Crystal; Case; Functional; Remark; d_min(Si–Ni) [angstrom]; Length of the longest silicon–nickel bond [angstrom]; Bonded Si–Si distance [angstrom]; Interatomic distance of the Si-Mo bond (substrate to adsorbate) [angstrom]
clean NiSi(010) surface (indexed in Pnma with b as the shortest axis); "surface Si atom (bonded to 4 Ni and Si, and to Mo of the adsorbate; 0.2 Å above the adsorbate-free surface's top heavy atom) beside reacted MoOCl4 (split into Cl3MoO (on Ni and Si) and Cl (on Si)), coverage 0.89 per nm²"; r²SCAN+rVV10; "the thin slab distorts; the surface is metastable, as it has a lower form; other products may be lower"; 2.29; 2.51; 2.53; 2.43